Simulation summary

compound & space group & theory & E above hull [meV/atom] & cohesive energy E$_{c}$ [eV per atom] & theoretical density [g/cm³] \\
\hline
C$_{10}$H$_{14}$CoN$_{8}$O$_{2}$ & C2/m & r2SCAN+rVV10 & 232 & 4.66 & 1.60 \\